First-principles data

1. ruthenium (10-11) grain boundary containing interstitial carbon (site 1) and interstitial oxygen (site 3): r2SCAN meta-GGA average segregation energy per defect -0.869 eV, grain boundary energy -1.54 J/m^2, GB excess volume 1.25 angstrom, specific resistance 1.209 fΩ m²
2. second form of the Σ = 27 (115) CSL boundary in copper with carbon inserted in cavity no. 3: PET-MAD (a learned potential) average segregation energy per defect -0.121 eV, grain boundary energy 0.683 J/m^2, GB excess volume 0.490 angstrom
3. substitutional Al on Si site 3 of plane 2, with 4 Si nearest neighbors, in sample 4 of an amorphous Ni0.50Si0.50 contact to Si: HSE06 + spin-orbit coupling (our DFT code) segregation energy relative to the bulk -0.396 eV, electron Schottky barrier shift Δφ_Bn 0.278 eV
4. aluminum diffusing by the O-Si⁴⁺-O route where SiO2 meets the Si(111) substrate (interface model A, around site 7, Si-O-Si bridging angles 131° and 127°): PET-MAD (a learned potential) formation energy referenced to the atom in crystalline Si 1.79 eV, site energy difference (final site minus initial site) -0.0411 eV
5. a Σ19(116) grain boundary in Mo, second form, with its roomy atom taken out, in a 2-fold cell: LDA (CP2K, on a learned potential's structure) specific resistance 0.8912 fΩ m²
6. Si(III)-O-Si(IV) migration pathway for silicon at the SiO2/Si(001) interface (model A, across 1, Si-O-Si = 118°): PET-MAD (a learned potential) formation energy referenced to the atom in crystalline Si 4.33 eV, E_m 0.843 eV
7. O adsorbed on monolayer Ir on Os/Re(0001) under -4.2% strain: PET-MAD (a learned potential) E_ads(O) at 1/4 ML -2.32 eV, adsorption energy E_ads of the O added between 1/4 and 1/2 ML -1.93 eV, energy of adsorption of additional oxygen from 1/2 up to 1 monolayer coverage -0.215 eV, out-of-plane O vibration frequency at 1/4 monolayer 523 cm^-1
8. O hopping along Si⁰-Si²⁺-O at a rough Si(001)/SiO2 interface (entry 20: Si-Si 2.34 Å, Si-O-Si 140°): r2SCAN (VASP, on a learned potential's structure) site energy difference (final site minus initial site) 5.77 eV, E_m 5.91 eV
9. Al-doped a-Ni0.50Ge0.50/Ge contact sample 3 (dopant on Ge site 4, layer 1, coordination: 2 Ni + 2 Ge): PET-MAD (a learned potential, unrelaxed) segregation energy relative to the bulk -0.15 eV
10. O-doped Ru (11-23) GB (interstitial site 1): LDA (CP2K, unrelaxed, basis: double-ζ polarised) specific resistance 0.6681 fΩ m²
11. Ge hopping along Si¹⁺-O-Si³⁺ at a Si(110)/SiO2 interface, model D (across 25: Si-O-Si 152°): PET-MAD (a learned potential) formation energy referenced to the atom in crystalline Si 2.92 eV, E_m 1.54 eV
12. Σ5 twist (100) grain boundary in Co, second form, with S in hole 1 and B in hole 2 and B in hole 3: PET-OMATPES (a learned potential) average segregation energy per defect -1.73 eV, grain boundary energy -1.09 J/m^2, GB excess volume 0.821 angstrom
13. P-doped a-Ti0.50(Si,Ge)0.50/Si0.5Ge0.5 contact (wide sample 10, dopant on Si site 1 in plane 3, coordination: 1 Ge + 3 Si): r2SCAN (VASP, relaxed) segregation energy relative to the bulk -0.716 eV, electron Schottky barrier shift Δφ_Bn -0.306 eV, ΔV (doped − undoped) -0.814 Å3
14. ClH2Si–Cl bond activation via SiCl2 insertion: ωB97M-V (PySCF) binding energy of the pre-reaction complex 14.25 kJ/mol, insertion TS energy relative to isolated reactants 46.25 kJ/mol, Δ_rE -122.80 kJ/mol
15. sample 13 of Si0.5Ge0.5 contacted by amorphous Ti0.50(Si,Ge)0.50 with the Si atom at site 1 of plane 3 (adjacent to 1 Ge and 3 Si) replaced by Ga: HSE06 (our DFT code, unrelaxed) segregation energy relative to the bulk -0.129 eV, electron Schottky barrier shift Δφ_Bn 0.426 eV
16. P-doped a-Ti0.50Si0.50/Si contact sample 7 (dopant on Si site 2, layer 2, coordination: 1 Ti + 4 Si): r2SCAN (VASP, relaxed) segregation energy relative to the bulk -0.651 eV, electron Schottky barrier shift Δφ_Bn -0.151 eV, ΔV (doped − undoped) 3.47 Å3
17. oxygen adsorbed on a single atomic layer of iridium on osmium (0001) subjected to -5% strain: PET-MAD (a learned potential) E_ads(O) at 1/4 ML -2.21 eV, adsorption energy E_ads of the O added between 1/4 and 1/2 ML -1.90 eV, energy of adsorption of additional oxygen from 1/2 up to 1 monolayer coverage -0.438 eV, out-of-plane O vibration frequency at 1/4 monolayer 525 cm^-1
18. interstitial Sb in the amorphous film of an a-Ti0.50Ge0.50/Ge contact (site 1, 3 Ti and 5 Ge neighbors, sample 1): r2SCAN (VASP, relaxed) segregation energy relative to the bulk -0.759 eV, electron Schottky barrier shift Δφ_Bn -0.0671 eV, ΔV (doped − undoped) 7.46 Å3
19. Σ5(210) Mo GB with C_i at site 3: r2SCAN meta-GGA average segregation energy per defect -2.55 eV, GB excess volume 0.495 angstrom
20. Cu Σ5(210) GB with a vacancy at its small-volume site (4× supercell): PET-MAD (a learned potential) average segregation energy per defect -0.87 eV, grain boundary energy 1.06 J/m^2, GB excess volume 0.307 angstrom
21. O adsorbed on monolayer Pt on Ir(111) after exposure to 30 L of O2 at 400 K: kinetic Monte Carlo on PET-MAD (a learned potential) O adatom coverage 0.47 ML
22. atom of boron migrating across linkage 29 (Si²⁺-O-Si⁴⁺, bond angle of 160 degrees) in model B of the interface between Si(001) and SiO2: HSE06 hybrid DFT formation energy referenced to the atom in crystalline Si 3.49 eV, site energy difference (final site minus initial site) -0.0149 eV, E_m 0 eV
23. Σ3(111) grain boundary in Mo with O in hole 1 and S in hole 3 and its roomy atom taken out and C for its tight atom: PET-MAD (a learned potential) average segregation energy per defect -1.51 eV, grain boundary energy -1.35 J/m^2, GB excess volume 1.72 angstrom
24. oxygen on Ru(0001), after 1.5 L of O2 at 200 K: BEEF-vdW (VASP) E_ad of the most recently adsorbed O atoms -2.12 eV, mean ΔE_ads per adsorbed O atom -2.39 eV